KIn<sub>2</sub>CAs [No. 99]; DFT (r2SCAN); E<sub>form</sub> 0.32 eV/atom
Sn<sub>3</sub>SO<sub>6</sub> [No. 11]; MACE-MPA-0 (machine-learned potential) (remark: doubtful: it includes the strain energy of another functional's geometry); E<sub>form</sub> -1.48 eV/atom